At the DFT (r2SCAN) level, Zr$_8$Bi (I4/mmm, tetragonal) shows a Zr 4d PDOS at E$_F$ (states/eV/Zr atom) of 1.07, a Bi 6s PDOS at E$_F$ (states/eV/Bi atom) of 0.038 and a Bi 6p PDOS at E$_F$ (states/eV/Bi atom) of 0.25.
According to DFT (r2SCAN), Ru$_2$Zn$_3$Sn$_2$ (Pnma, orthorhombic) has a Ru 4d PDOS at E$_F$ (states/eV/Ru atom) of 0.52, a Zn 3d PDOS at E$_F$ (states/eV/Zn atom) of 0.012, a Sn 5s PDOS at E$_F$ (states/eV/Sn atom) of 0.015 and a Sn 5p PDOS at E$_F$ (states/eV/Sn atom) of 0.22.
According to DFT (r2SCAN), Rh$_2$FeSb (I4/mmm, tetragonal) has a Rh 4d PDOS at E$_F$ (states/eV/Rh atom) of 0.38, a Fe 3d PDOS at E$_F$ (states/eV/Fe atom) of 0.87, a Sb 5s PDOS at E$_F$ (states/eV/Sb atom) of 0.028 and a Sb 5p PDOS at E$_F$ (states/eV/Sb atom) of 0.18.
According to DFT (r2SCAN), V6Mo5Ir (Immm) has a V 3d PDOS at E$_F$ (states/eV/V atom) of 0.45, a Mo 4d PDOS at E$_F$ (states/eV/Mo atom) of 0.41 and an Ir 5d PDOS at E$_F$ (states/eV/Ir atom) of 0.31.
At the DFT (r2SCAN) level, Sc4Zr2Ge3C3 (C2/c) shows a Sc 3d PDOS at E$_F$ (states/eV/Sc atom) of 0.52, a Zr 4d PDOS at E$_F$ (states/eV/Zr atom) of 0.63, a Ge 4s PDOS at E$_F$ (states/eV/Ge atom) of 0.012, a Ge 4p PDOS at E$_F$ (states/eV/Ge atom) of 0.21 and a C 2p PDOS at E$_F$ (states/eV/C atom) of 0.047.
At the r²SCAN+rVV10 level, Sr$_2$CuSbP (Cmc2$_1$, orthorhombic) shows a Sr 4d PDOS at E$_F$ (states/eV/Sr atom) of 0.19, a Cu 3d PDOS at E$_F$ (states/eV/Cu atom) of 0.25, a Sb 5s PDOS at E$_F$ (states/eV/Sb atom) of 0.015, a Sb 5p PDOS at E$_F$ (states/eV/Sb atom) of 0.61 and a P 3p PDOS at E$_F$ (states/eV/P atom) of 0.45.
At the r²SCAN+U level, PuTa4O11 (P6322) shows a Pu 6d PDOS at E$_F$ (states/eV/Pu atom) of 0.076, a Pu 5f PDOS at E$_F$ (states/eV/Pu atom) of 1.29, a Ta 5d PDOS at E$_F$ (states/eV/Ta atom) of 0.65 and an O 2p PDOS at E$_F$ (states/eV/O atom) of 0.029.
At the r²SCAN+rVV10 level, Ag$_3$OsBr$_6$Cl$_2$ (C2/m, monoclinic) shows an Ag 4d PDOS at E$_F$ (states/eV/Ag atom) of 0.12, an Os 5d PDOS at E$_F$ (states/eV/Os atom) of 0.43, a Br 4p PDOS at E$_F$ (states/eV/Br atom) of 0.082 and a Cl 3p PDOS at E$_F$ (states/eV/Cl atom) of 0.12.